Simulation summary

Compound & Space group & Theory & Result \\
\hline
SrZr2NbN5 & P21/c, no. 14 & r2SCAN meta-GGA & crystal density 5.32 g cm⁻³; cohesive energy (E_coh) 6.33 eV atom⁻¹ \\
Cd3SeS2 (100) & Cmc21, no. 36 & r2SCAN+rVV10 & specific surface energy 0.5 J m⁻² \\
Al2AsP (102) & I-42d, no. 122 & r2SCAN meta-GGA & IP 5.8 eV \\
Mg2CdTe3 & Cc, no. 9 & derived from G₀W₀@HSE06 & one-shot GW bandgap correction ΔEg on top of HSE06 0.67 eV \\